{"formula": "a-InGaZnO₄", "case": "O atom (neighbours Ga at 1.84 Å (which has 4 O), Zn at 1.87 Å (4 O), Zn at 1.94 Å (5 O); 2.57 Å from the defect) at interstitial H (charge 0; as H on metal; nearest metals Zn at 2.0 Å, Ga at 2.5 Å, Zn at 2.6 Å, Ga at 2.8 Å and Ga at 3.2 Å)", "xc": "DFT-r2SCAN", "remark": "a learned potential made the glass; the structure isn't a minimum in HSE06; this form is never the stable one in HSE06", "¹⁷O a_iso [MHz]": -16.5, "smallest-magnitude principal value of the ¹⁷O hyperfine tensor [MHz]": -6.9, "¹⁷O hyperfine coupling Ayy (intermediate-magnitude principal value) [MHz]": -7.0, "¹⁷O hyperfine coupling Azz (largest-magnitude principal value) [MHz]": -35.7}